Simulation summary

Task: estimate the r²SCAN result for RuSbPo (P2<sub>1</sub>/c).
Answer: theoretical bandgap energy 0.45 eV

Q: What does r²SCAN give for CrFeIr<sub>2</sub> (Pmmm)?
A: The interband imaginary permittivity ε″ at 0.5 eV is 65, the interband imaginary permittivity ε″ at 0.75 eV is 60, the interband imaginary permittivity ε″ at 1 eV is 57, the interband imaginary permittivity ε″ at 1.25 eV is 56, the interband imaginary permittivity ε″ at 1.5 eV is 51 and the interband imaginary permittivity ε″ at 2 eV is 40.

Task: estimate the r2SCAN shifted to the HSE06 gap result for Sr<sub>2</sub>VN<sub>3</sub> (Cmce).
Answer: long-wavelength refractive index 2.48, optical permittivity ε<sub>opt</sub> 6.15, real part of the complex refractive index at 589 nm 2.71, birefringence in the long-wavelength limit 0.057, double refraction for 589 nm light 0.094 and threshold energy for direct absorption of 1 per micrometer 2.49 eV

Task: estimate the r²SCAN result for Ba<sub>2</sub>Ag(BO<sub>3</sub>)<sub>2</sub> (C2/m).
Answer: E above hull 0.0 meV per atom, cohesive energy 5.79 eV/atom and theoretical density 5.27 g/cc

Task: estimate the r²SCAN result for V3WIr6 (P21/m).
Answer: number of electrons in occupied 3d states per V atom 3.9, barycentre of the filled part of the V 3d band referenced to the Fermi energy -2.10 eV, number of electrons in occupied 5d states per W atom 5.0, barycentre of the filled part of the W 5d band referenced to the Fermi energy -3.02 eV, number of electrons in occupied 5d states per Ir atom 7.9 and barycentre of the filled part of the Ir 5d band referenced to the Fermi energy -3.60 eV

Task: estimate the r²SCAN result for Pd<sub>6</sub>ZnAs<sub>2</sub> (C2/m).
Answer: Pd 4d partial density of states at the Fermi level per eV per Pd atom 0.31, Zn 3d partial density of states at the Fermi level per eV per Zn atom 0.009, As 4s partial density of states at the Fermi level per eV per As atom 0.11 and As 4p partial density of states at the Fermi level per eV per As atom 0.45

Q: What does r²SCAN give for Ba<sub>2</sub>Pd<sub>6</sub>AuSb (C2/m)?
A: The mean Bader basin volume V<sub>Bader</sub> of Ba is 26.8 Å3, the mean Bader basin volume V<sub>Bader</sub> of Pd is 21.7 Å3, the mean Bader basin volume V<sub>Bader</sub> of Au is 25.3 Å3 and the mean Bader basin volume V<sub>Bader</sub> of Sb is 23.5 Å3.

Q: What does r²SCAN give for Ti5Zn2Ga (I4/mmm)?
A: The Ti–Zn nearest-neighbor distance is 2.79 angstrom and the Ti–Ga nearest-neighbor distance is 2.81 angstrom.

Task: estimate the r²SCAN result for Ca2RhNbO6 (P21/c).
Answer: conduction-band density-of-states effective mass 1.4 m₀, effective density of states in the conduction band at room temperature 4.1e+19 cm^-3, gap to the next-higher conduction band 0.00 eV, m<sub>h</sub> 4.4 m₀, hole DOS mass m<sub>dh</sub> 13 m₀ and valence band effective density of states N<sub>v</sub> at room temperature 1.1e+21 cm^-3

Task: estimate the r²SCAN result for Pd<sub>8</sub>Pt<sub>2</sub>Te (C2/m).
Answer: unscreened intraband plasma energy 3.27 eV, unscreened plasma energy (minimum over polarisation directions) 2.99 eV, ħω of the lowest plasmon 22.03 eV, plasmonic quality factor −ε<sub>1</sub>/ε<sub>2</sub> at 633 nm 0.64, solar energy absorption of an opaque layer 28 % and light transmittance τ<sub>v</sub> of a 10 nm layer 21 %

Q: What does r²SCAN give for AlF3 (Cmcm)?
A: The mean Bader basin volume V<sub>Bader</sub> of Al is 3.0 Å3 and the mean Bader basin volume V<sub>Bader</sub> of F is 13.5 Å3.

Task: estimate the r2SCAN+rVV10 result for Ba<sub>3</sub>ScAs<sub>3</sub> (P2<sub>1</sub>/c).
Answer: elastic stiffness C46 1.3 GPa